Computed values

LiMnVO₄ (Cmcm) by r²SCAN+U with the gap of HSE06, with independent particles => extinction coefficient k of the film at 193 nm 0.97, optical constant n of the film at a wavelength of 193 nm 2.16
Sc₄RuAl₃ (Im-3m), spin-orbit: if heavy by anisotropic Eliashberg theory in r²SCAN => anisotropic Eliashberg Tc with the r2SCAN functional (incl. SOC correction, if any) 12.4 K
AgMgGaTe₃ (C222₁) by r²SCAN+rVV10 => net magnetization 0.00 μ_B/atom
Hf₆C₅N (C2/m) by r2SCAN => highest Γ-point phonon frequency without LO–TO splitting 704 cm⁻¹, min. optical phonon freq. 123 cm⁻¹, root mean square phonon frequency ω_rms 416 cm⁻¹
Mg₃Fe₄V₆O₂₄ (P-1) by r²SCAN+U => volume 12.5 Å³/atom
LuFe₄P₂ (P4₂/mnm) by PBEsol => volume 11.9 Å³/atom
Y₂MgAg₃ (P-3m1) by r2SCAN => phonon-limited resistivity at room temperature along the most conductive direction (r2SCAN, with any spin-orbit correction) 49.83 uOhm cm
Fe4CoGe (P4/mmm) by PBEsol => shear modulus 100 GPa, Young's modulus E 259 GPa
BaSrMgTeO₆ (P4/nmm) by HSE06 => net magnetization 0.00 μ_B/atom
orthorhombic MnFeP by r2SCAN => spectral bandwidth of optical hyperbolicity 0.00 eV, C*ab 2, perceptual lightness L* 78.8, CIELAB a* -1, b* 2, smallest principal value of ħω_p 1.43 eV
SrLaBi (I4/mmm) by the RPA on formation and cohesion (on r²SCAN's orbitals) => RPA formation energy -0.86 eV/atom
Ba4HfO6 (R-3c), temperature: 300, mass of: Hf, mass: 91.2 by Boltzmann equation in r²SCAN, with Hf's mass set to 91.2 => wave-like tunneling fraction of the lattice thermal conductivity at room temperature from the Boltzmann transport equation in r2SCAN with the mass of one element altered 17.68 %, 4-phonon to total scattering rate ratio τ_4ph⁻¹/τ_tot⁻¹ for heat-carrying modes with one element's mass rescaled (phonon BTE, r2SCAN, 300 K) 9.6 %, phonon mean free path at 50% cumulative lattice thermal conductivity at room temperature (BTE, r2SCAN, one element's mass changed) 14.1 nm, lattice thermal conductivity along the a axis at room temperature from the Boltzmann transport equation in r2SCAN with the atomic mass of one element changed 1.86 W/m·K, r2SCAN lattice thermal conductivity κ_lat in the b direction at room temperature from the Boltzmann transport equation with one element's mass altered 1.86 W/m·K, r²SCAN Boltzmann transport lattice thermal conductivity κ_lat along c at room temperature with an artificial mass for one element 2.83 W/m·K